| Compound | Symmetry | System | Theory | Remark | Conduction band minimum below the vacuum level [eV] | expt. |
|---|---|---|---|---|---|---|
| PbSb2O6-type SrSb2O6 | P-31m | (11-20) surface, 8.0 Å film | hybrid DFT (HSE06) | - | 4.85 | - |
| ordered Cd0.25Hg0.25Zn0.5S(010) surface | Cm, No. 8 | 5.9 Å film | HSE06@PBE | - | 3.71 | - |
| rock-salt lithium bromide(001) surface | - | 13.8 Å film | DFT-PBE | - | 1.77 | - |
| rhombohedral Bi2Se3 | R-3m | sheet, 1 layer | hybrid DFT (HSE06) | - | 4.87 | - |
| ordered Ge0.75Si0.25(10-11) surface | R-3m, No. 166 | 3.4 Å film, hydrogen-capped | DFT (LDA) | - | 3.30 | - |
| Pb3S2Se | P-3m1 | (11-20) surface, 4.2 Å film | hybrid DFT (HSE06) | - | 2.89 | - |
| alpha-PbO2-type SnO2 | Pbcn | (001) surface, 10.5 Å film | DFT (LDA) | - | 7.01 | SnO2 (P42/mnm): electron affinity = 4.8 eV |
| ScInN2 | P4/mmm | (110) surface, 6.8 Å film | DFT (r2SCAN) | - | 3.75 | - |
| WSeTe | P63mc | sheet, 1 layer | DFT (r2SCAN) | doubtful | 4.02 | - |
| ZrPtSe4 | P2/m, No. 10 | 2D sheet, 3 layers | PBE+D3(BJ) | doubtful: the cells may differ in a second way, such as a distortion that only some of them made, so their differences needn't come from the stated change | 4.83 | - |
| ordered Ga0.2Al0.8Sb(100) surface | Imm2, No. 44 | 4.4 Å film | DFT-PBEsol | - | 3.79 | - |
| HAlO2 | - | neutral vacant oxygen site (VO) (4-fold site) in a sheet, 32-atom cell | hybrid DFT (HSE06) | doubtful | 1.01 | - |
| WS2 | - | neutral S vacancy in a sheet, 36-atom cell | DFT-PBE | - | 4.37 | - |
| Sr3As4(010) surface | Fdd2, No. 43 | 4.4 Å film | PBE+D3(BJ) | - | 2.30 | - |
| TiRuTe(110) surface | F-43m, No. 216 | 8.6 Å film | DFT-PBEsol | - | 3.84 | - |
| Sb2SeTe2 | R3m | sheet, 2 layers | r²SCAN+D4 | doubtful | 4.86 | - |
| SnBiSbS4 | R3m, No. 160 | 2D sheet, 2 layers | PBE0@PBE | doubtful | 4.86 | - |
| ordered Ga0.5Al0.5Sb(11-20) surface | R3m, No. 160 | 8.8 Å film | DFT (r2SCAN) | - | 4.00 | - |
| Ga2AlN3 | P3m1 | (11-20) surface, 9.5 Å film | hybrid DFT (HSE06) | - | 3.52 | - |
| Li4OI2 | I4/mmm | sheet, 2 layers | HSE06@PBE | - | 1.14 | - |
| rutile TiO2 | P42/mnm | (110) surface, 9.7 Å film | DFT (r2SCAN) | - | 5.99 | TiO2 (rutile, P42/mnm): electron affinity = 4 eV (single crystal, derived from Au barrier height, assuming effective mass 9 m0, Au Schottky barrier) |
| MgSiO3 | - | (001) film, about 7 Å thick, with Se for the outermost O | DFT-PBE | - | 3.87 | - |
| In3PAsSb(010) surface | Imm2, No. 44 | 4.4 Å film | DFT-PBEsol | - | 3.83 | - |
| HfSiO4 | I41/amd | (110) surface, 11.7 Å film | PBE0@PBE | - | 2.53 | - |